compound; space group; system; theory; remark; result
orthorhombic Ti3Pt2Zn; No. 51; -; r2SCAN; -; "D(E) averaged from about 0.4 eV below to about 0.4 eV above E_F 0.628 states/eV per atom; spin polarization around the Fermi energy 8.46 %"
monoclinic MoReS3Te; No. 6; -; rVV10; -; D(E) averaged from about 0.4 eV below to about 0.4 eV above E_F 0.620 states/eV per atom
La2AgAl7; P-4m2; -; r2SCAN+D3(BJ)-ATM+SOC; -; D(E) averaged from about 0.4 eV below to about 0.4 eV above E_F 0.328 states/eV per atom
skutterudite EuFe4Sb12; -; Mn_Fe, 1/8 substitution; MS0; "not the ground state; doubtful"; "D(E) averaged from about 0.4 eV below to about 0.4 eV above E_F 0.397 states/eV per atom; spin polarization around the Fermi energy 87.32 %; total spin moment per cell 9 Bohr magnetons; max. atomic spin moment m_s 6.614 Bohr magnetons"
La5In2As; I4/mcm; -; r2SCAN; -; D(E) averaged from about 0.4 eV below to about 0.4 eV above E_F 0.891 states/eV per atom
tetragonal Mg2Sc2Au3Zn; No. 115; neutral Au_Zn, 32 atoms/cell; HSE06; -; D(E) averaged from about 0.4 eV below to about 0.4 eV above E_F 0.408 states/eV per atom
SrAg6Sn2; P4/mmm; Pd substituting for Ag (14-fold site), 1 in 24; HSE06; -; D(E) averaged from about 0.4 eV below to about 0.4 eV above E_F 0.259 states/eV per atom
CrPt2Al4; C2/m; -; HSE12; -; "D(E) averaged from about 0.4 eV below to about 0.4 eV above E_F 0.141 states/eV per atom; max. atomic spin moment m_s 3.622 Bohr magnetons"
MnCu2O5; C2/m; neutral Mn-on-Cu antisite (4-fold site), 32-atom cell; HSE06; -; "D(E) averaged from about 0.4 eV below to about 0.4 eV above E_F 0.085 states/eV per atom; spin polarization around the Fermi energy 99.31 %; total spin moment per cell 4 Bohr magnetons; max. atomic spin moment m_s 2.868 Bohr magnetons"
cubic Ir7Cu; No. 225; Au_Cu, 1/4 substitution; WC; -; D(E) averaged from about 0.4 eV below to about 0.4 eV above E_F 1.193 states/eV per atom
tetragonal Mg3IrAu2; No. 123; In_Mg (next to 4 Au, 4 Ir and 6 Mg), 1/12 substitution; optB88-vdW; doubtful: the k-mesh, or the interpolation on it, may be too coarse; D(E) averaged from about 0.4 eV below to about 0.4 eV above E_F 0.276 states/eV per atom
rhombohedral La3Pd2Ag; No. 167; -; PBEsol; -; D(E) averaged from about 0.4 eV below to about 0.4 eV above E_F 0.897 states/eV per atom
tetragonal Mg3Pt12Ag; No. 123; In_Mg (site 1 of 2), 1/6 substitution; r2SCAN; -; D(E) averaged from about 0.4 eV below to about 0.4 eV above E_F 0.735 states/eV per atom
cubic Ti6ZnBi; No. 200; Sb_Bi, 1/4 substitution; r2SCAN+SOC; -; D(E) averaged from about 0.4 eV below to about 0.4 eV above E_F 1.294 states/eV per atom
lacunar spinel V4AlS8; No. 216; -; HSE06; -; D(E) averaged from about 0.4 eV below to about 0.4 eV above E_F 0.515 states/eV per atom
hexagonal CaPt4Ga6; No. 187; Hg_Ga (5-fold site), 1/18 substitution; r2SCAN; -; D(E) averaged from about 0.4 eV below to about 0.4 eV above E_F 0.351 states/eV per atom
Ti4AgC3; P63/mmc; Au substituting for Ag, 25% Au; PBEsol; -; D(E) averaged from about 0.4 eV below to about 0.4 eV above E_F 0.453 states/eV per atom
TiNb2C2; C2/c; Zr substituting for Ti, 1 in 6; HISS; -; D(E) averaged from about 0.4 eV below to about 0.4 eV above E_F 0.352 states/eV per atom
trigonal NiCuAl4; No. 164; neutral V_Cu, 24 atoms/cell; r2SCAN; -; D(E) averaged from about 0.4 eV below to about 0.4 eV above E_F 0.372 states/eV per atom
tetragonal Sr2MgIn7; No. 115; -; r2SCAN+SOC; -; D(E) averaged from about 0.4 eV below to about 0.4 eV above E_F 0.273 states/eV per atom
trigonal Cu2Al3; No. 164; Hf_Cu, 1/12 substitution; r2SCAN+SOC; -; D(E) averaged from about 0.4 eV below to about 0.4 eV above E_F 0.270 states/eV per atom
cubic TaNi3; No. 223; -; r2SCAN; -; D(E) averaged from about 0.4 eV below to about 0.4 eV above E_F 0.838 states/eV per atom
orthorhombic YCuMnTe3; No. 63; Fe_Mn, 1/6 substitution; r2SCAN+rVV10; -; "D(E) averaged from about 0.4 eV below to about 0.4 eV above E_F 0.122 states/eV per atom; spin polarization around the Fermi energy -29.84 %; total spin moment per cell 28.97 Bohr magnetons; max. atomic spin moment m_s 4.398 Bohr magnetons"
tetragonal IrAgCu6; No. 123; neutral V_Cu (next to 4 Ag and 8 Cu), 32 atoms/cell; r2SCAN; -; D(E) averaged from about 0.4 eV below to about 0.4 eV above E_F 0.579 states/eV per atom
trigonal Ba2CaRuFe2O9; No. 164; -; HSEsol; -; "D(E) averaged from about 0.4 eV below to about 0.4 eV above E_F 0.077 states/eV per atom; spin polarization around the Fermi energy 97.28 %; max. atomic spin moment m_s 3.886 Bohr magnetons"
Ni2CuAl; I4/mmm; -; r2SCAN; -; D(E) averaged from about 0.4 eV below to about 0.4 eV above E_F 0.373 states/eV per atom
monoclinic YPd6Cu6; No. 12; -; GAM; -; D(E) averaged from about 0.4 eV below to about 0.4 eV above E_F 0.310 states/eV per atom
triclinic Sr3In7Ga4; No. 2; Cd_In (5-fold site), 1/14 substitution; PBEsol; -; D(E) averaged from about 0.4 eV below to about 0.4 eV above E_F 0.369 states/eV per atom
cubic YPdZn4; No. 216; Fe_Pd, 1/4 substitution; HSE12s; -; "D(E) averaged from about 0.4 eV below to about 0.4 eV above E_F 0.339 states/eV per atom; spin polarization around the Fermi energy 2.71 %; total spin moment per cell 1.39 Bohr magnetons; max. atomic spin moment m_s 3.368 Bohr magnetons"
monoclinic Sc2CrC2; No. 12; -; HSE12s; -; D(E) averaged from about 0.4 eV below to about 0.4 eV above E_F 0.429 states/eV per atom
Ir2CoGa4; R-3m; -; r2SCAN+SOC; -; D(E) averaged from about 0.4 eV below to about 0.4 eV above E_F 0.523 states/eV per atom
trigonal NbTi2Si2C5; No. 156; Ge_Si (site 1 of 2), 1/8 substitution; PBEsol; -; D(E) averaged from about 0.4 eV below to about 0.4 eV above E_F 0.312 states/eV per atom